| compound | symmetry | case | theory | remark | result | expt. |
|---|---|---|---|---|---|---|
| Cd4CuGaO6 | P2/m | at 3 GPa | DFT (PBEsol) | - | density of states N(E) averaged over approximately EF ± 0.4 eV 0.165 states/eV per atom | - |
| ScCu2AlO4 | P-3m1 | - | DFT (PBE) | - | conduction-band effective mass 0.58 m₀ | - |
| rhombohedral PdHfO3 | R-3, no. 148 | - | AM05 | - | density of states N(E) averaged over approximately EF ± 0.2 eV 1.053 states/eV per atom | - |
| InAuO | P4/mmm | - | SevenNet-l3i5 (machine-learned potential) | doubtful: the cell is unstable against strain in DFT | elastic stiffness c11 159.0 GPa; elastic stiffness c12 139.3 GPa; elastic stiffness c13 6.14 GPa; elastic stiffness c33 153.3 GPa; elastic stiffness c44 10.69 GPa | - |
| tetragonal BaYAu2O5 | P4/mmm, no. 123 | - | MACE-MPA-0 (machine-learned potential) | - | wavenumber of the lowest-lying optical phonon at the Brillouin zone centre (negative if imaginary) 34.55 cm^-1 | - |
| H2SO3 | P1 | - | rev-vdW-DF2 | - | calculated smallest valence-to-conduction band gap at the same k-point 5.361 eV | - |
| tetragonal ordered Cs0.5Rb0.5Cl | P4/mmm, no. 123 | +2% biaxial (001) strain at constant perpendicular cell length | DFT (PBE) | - | energy difference ΔE with respect to the unstrained lattice 2.855 meV/atom; mean in-plane stress σ∥ (positive = tensile) 0.743 GPa | - |
| orthorhombic elemental selenium (Se) | Pmma, no. 51 | -3% equibiaxial strain in (001) | r2SCAN+D4 | - | density of states N(E) averaged over approximately EF ± 0.2 eV 0.380 states/eV per atom; ⟨vF⟩ 10.83 10⁵ m/s | - |
| rhombohedral ordered Ge0.75Si0.25 | R3m, no. 160 | +2.4% biaxial (11-20) strain at constant perpendicular cell length | GFN1-xTB (tight binding) | - | calculated smallest valence-to-conduction band gap at the same k-point 0.195 eV | - |
| LaMnCo | Imma | - | DFT (PBE) | - | mean atomic volume 17.4 Å^3/atom | - |
| 4H-carborundum | - | +0.75% equibiaxial strain in (0001) | GFN1-xTB (tight binding) | - | calculated band gap 2.45 eV | unstrained SiC (4H, P63mc): band gap = 3.25 eV (indirect) |
| orthorhombic K5Sr2P3 | Fmmm, no. 69 | - | DFT (PBE) | - | volumetric mass density 2.244 g cm⁻³; mean nearest-neighbour (NN) spacing 3.317 Å; cell length a 7.532 Å; b 7.583 Å; lattice parameter c 24.03 Å; mean first-shell distance at the P site 3.410 Å | - |
| trigonal ordered InP0.5Sb0.5 | P3m1, no. 156 | - | B3LYP | doubtful: the k-mesh, or the interpolation on it, may be too coarse | calculated band gap 0.53 eV | - |
| tetragonal Mg4P2Se | P4/mmm, no. 123 | - | PET-OMat-S (machine-learned potential) | - | mean atomic volume 21.8 Å^3/atom | - |
| BaAl2HfO6 | P4/mmm | at 2.5 GPa | r2SCAN meta-GGA | - | relative volume change -1.169 % | - |
| Ag2IBr | P4/nmm | - | HSE06@PBE | - | calculated band gap 1.85 eV | - |